First-principles data

We ran r2SCAN+rVV10 on K2Mg3Te4 in #21 (remark: without LO-TO splitting) and found that its ω_max(Γ) is 325 cm^-1.